Computed values

1. monoclinic Ag<sub>2</sub>Pd<sub>8</sub>Sc in C2/m, no. 12: r2SCAN meta-GGA Pd–Pd nearest-neighbor distance 2.76 Å, d<sub>NN</sub>(Sc–Pd) 2.77 Å, d<sub>NN</sub>(Pd–Ag) 2.80 Å
2. orthorhombic InMnBa<sub>2</sub>S<sub>5</sub> in Cmc2<sub>1</sub>, no. 36: r²SCAN+rVV10 d<sub>NN</sub>(Mn–S) 2.22 Å, d<sub>NN</sub>(In–S) 2.48 Å, d<sub>NN</sub>(Ba–S) 3.11 Å
3. RbUSe2 in P63/mmc: r²SCAN+rVV10 d<sub>NN</sub>(U–Se) 2.96 Å, d<sub>NN</sub>(Rb–Se) 3.42 Å
4. monoclinic ThAg<sub>3</sub>I<sub>2</sub>Br<sub>6</sub> in C2/m, no. 12: r²SCAN+rVV10 d<sub>NN</sub>(Ag–I) 2.81 Å, d<sub>NN</sub>(Th–Br) 2.85 Å
5. cubic Li<sub>6</sub>GeBr<sub>8</sub> in Fm-3m, no. 225: r2SCAN meta-GGA d<sub>NN</sub>(Li–Br) 2.77 Å, d<sub>NN</sub>(Ge–Br) 2.79 Å
6. orthorhombic CeK<sub>3</sub>P<sub>2</sub> in Ibam, no. 72: r²SCAN+rVV10 d<sub>NN</sub>(Ce–P) 2.84 Å, d<sub>NN</sub>(K–P) 3.18 Å
7. rhombohedral Ti<sub>3</sub>CrSe<sub>6</sub> in R-3, no. 148: r2SCAN meta-GGA d<sub>NN</sub>(Ti–Se) 2.55 Å, d<sub>NN</sub>(Cr–Se) 2.58 Å
8. Ta6Mo5Ir in Immm: r2SCAN meta-GGA d<sub>NN</sub>(Ta–Mo) 2.76 Å, d<sub>NN</sub>(Ta–Ir) 2.79 Å
9. Rb2VIBr5 in Imm2: r²SCAN+U+rVV10 d<sub>NN</sub>(V–Br) 2.47 Å, d<sub>NN</sub>(V–I) 2.75 Å, d<sub>NN</sub>(Rb–I) 3.67 Å, d<sub>NN</sub>(Rb–Br) 3.68 Å
10. monoclinic NpCs<sub>3</sub>F<sub>6</sub> in C2/m, no. 12: r2SCAN meta-GGA d<sub>NN</sub>(Np–F) 2.31 Å, d<sub>NN</sub>(Cs–F) 2.91 Å
11. rhombohedral SnPu<sub>3</sub>Cs<sub>3</sub>S<sub>8</sub> in R-3m, no. 166: r²SCAN+rVV10 d<sub>NN</sub>(Sn–S) 2.66 Å, d<sub>NN</sub>(Pu–S) 2.78 Å, d<sub>NN</sub>(Cs–S) 3.48 Å
12. monoclinic Pd<sub>3</sub>NiZrHf<sub>2</sub>As<sub>4</sub> in Pm, no. 6: r2SCAN meta-GGA d<sub>NN</sub>(Ni–As) 2.40 Å, d<sub>NN</sub>(Pd–As) 2.45 Å, d<sub>NN</sub>(Hf–As) 2.63 Å, d<sub>NN</sub>(Zr–As) 2.72 Å
13. Zr2NiAu in Amm2: r2SCAN meta-GGA d<sub>NN</sub>(Zr–Ni) 2.70 Å, d<sub>NN</sub>(Ni–Au) 2.73 Å
14. Cs3As2S4 in C2/c: r²SCAN+rVV10 d<sub>NN</sub>(As–S) 2.18 Å, d<sub>NN</sub>(Cs–S) 3.50 Å
15. orthorhombic VNbTa<sub>14</sub> in Cmmm, no. 65: r2SCAN meta-GGA d<sub>NN</sub>(Ta–V) 2.80 Å, d<sub>NN</sub>(Ta–Nb) 2.81 Å, Ta–Ta nearest-neighbor distance 2.84 Å
16. Ca2RuIr3Si4 in P-4m2: r2SCAN meta-GGA d<sub>NN</sub>(Ir–Si) 2.39 Å, d<sub>NN</sub>(Ru–Si) 2.39 Å, d<sub>NN</sub>(Ca–Ru) 3.17 Å